- LuIn₂S₄ [Imma]: PBEsol polycrystalline transverse sound velocity 1.558 km s⁻¹, Θ_D (elastic) 182.1 K
- Ta₃VPt₄ [I4/mmm]: PET-OMAD-S (machine-learned potential) polycrystalline transverse sound velocity 2.735 km s⁻¹, Θ_D (elastic) 365.1 K
- Cu₂CoIrS₄ [Pm]: PBEsol polycrystalline transverse sound velocity 2.244 km s⁻¹, Θ_D (elastic) 294.8 K
- AgCuCdGeSeS₃ [P1]: PET-OMAD-S+D3(BJ) (machine-learned potential) polycrystalline transverse sound velocity 1.875 km s⁻¹, Θ_D (elastic) 229.2 K
- Ru₇Al₂ [P3̄m1]: PBEsol polycrystalline transverse sound velocity 2.865 km s⁻¹, Θ_D (elastic) 402.4 K
- Mn6Ga2SnSi3 [Cmmm]: MACE-MPA-0 (machine-learned potential) polycrystalline transverse sound velocity 2.720 km s⁻¹, Θ_D (elastic) 383.1 K
- Al₆AsN₅ [P31m]: PBEsol polycrystalline transverse sound velocity 5.126 km s⁻¹, Θ_D (elastic) 742.5 K
- Rb₃ScAl₂Sb₃H₃ [R3]: PBEsol polycrystalline transverse sound velocity 1.756 km s⁻¹, Θ_D (elastic) 193.4 K
- B₄P₂AsSb [R3m]: GFN1-xTB (tight binding) polycrystalline transverse sound velocity 4.948 km s⁻¹, Θ_D (elastic) 685.5 K
- Hg₄Zn₄Se₅S₃ [P1]: Stillinger-Weber (force field) polycrystalline transverse sound velocity 1.974 km s⁻¹, Θ_D (elastic) 227.7 K
- Zn₄CdS₃Te₂ [P1]: Stillinger-Weber (force field) polycrystalline transverse sound velocity 2.563 km s⁻¹, Θ_D (elastic) 295.3 K
- CdHg₂TeSSe [P2₁]: PET-OMAD-S (machine-learned potential) polycrystalline transverse sound velocity 1.388 km s⁻¹, Θ_D (elastic) 151.4 K
- Ba2CuAu [P63/mmc]: HSE06 polycrystalline transverse sound velocity 1.186 km s⁻¹, Θ_D (elastic) 116.2 K
- InBPSb [R3m]: PBEsol polycrystalline transverse sound velocity 2.939 km s⁻¹, Θ_D (elastic) 349.5 K
- Ga3Al4Sb7 [I-4m2]: PBEsol polycrystalline transverse sound velocity 2.500 km s⁻¹, Θ_D (elastic) 269.6 K
- HgBiOSe [C2]: PBEsol polycrystalline transverse sound velocity 1.417 km s⁻¹, Θ_D (elastic) 167.9 K